DFT results

- hydroxylated α-cristobalite SiO2(101) (single silanols, 4.9 OH/nm²), band of the symmetric Mo-Cl stretch of Cl bonded to Mo (one mode per cell) at the reacting site before the step O-MoCl4* + N2H4 → O-MoCl3(NHNH2)* + HCl (earlier: MoCl5 binds at O-H and loses Cl as HCl), 1.6 nm² cell: rev-vdW-DF2 mean length of the bonds involved in the stretch 2.262 angstrom